Computed values

compound & system & functional & remark & result \\
\hline
amorphous InGaZnO4 (cooled at 3 K/ps) & O atom (bonded to 3 In and 1 Ga; to 2 In and 1 Ga without the defect; 2.48 Å from the defect) at interstitial H (charge -1; as a hydroxyl; nearest metals Ga at 2.4 Å, In at 2.7 Å, Ga at 2.7 Å, In at 2.9 Å and Ga at 3.2 Å) & HSE06 on r2SCAN geometries & such values missed their lab check; a learned potential made the glass; it may ionize in a larger cell; metals trap two of the electrons, and in HSE06 such forms are almost never as stable as charge +1 & ¹⁷O quadrupole coupling C_Q (eQV_zz/h) -3.21 MHz \\
180° wall between polar domains on the (10$\bar{1}$0) plane of wurtzite Zn$_{0.667}$Mg$_{0.333}$O & inversion domain boundary of zigzag IDB* type, one randomly generated alloy arrangement with 216 sites & r2SCAN+rVV10 & - & average bond length of Zn in the domain interior 1.971 Å; average bond length of Mg in the domain interior 1.961 Å; average zinc bond length at the domain wall 1.970 Å; average magnesium bond length at the domain wall 1.958 Å \\